Simulation summary

According to r2SCAN, Ta2Fe3Pt4 (#12) has a Drude plasma frequency of 3.33 eV, an RMS Fermi velocity of 3.47 ×10⁵ m/s, a ρλ of 16.9 ×10⁻¹⁶ Ω m², an ωp,min of 2.92 eV, a largest intraband plasma frequency of 3.76 eV and a resistivity scaling figure of merit ρλ for the best axis of 13.4 ×10⁻¹⁶ Ω m².

At the r2SCAN level, Y2Co2Ag (#127) shows a Drude plasma frequency of 3.02 eV, an RMS Fermi velocity of 3.29 ×10⁵ m/s, a ρλ of 20.4 ×10⁻¹⁶ Ω m², an ωp,min of 2.95 eV, a largest intraband plasma frequency of 3.14 eV and a resistivity scaling figure of merit ρλ for the best axis of 19.3 ×10⁻¹⁶ Ω m².